Co2C [Pnnm], (001)-plane biaxial strain: -2.25%, cell clamped out of plane by PET-OMat-S (machine-learned potential) => min. optical phonon freq. at Γ (imag. as negative) 153.6 cm⁻¹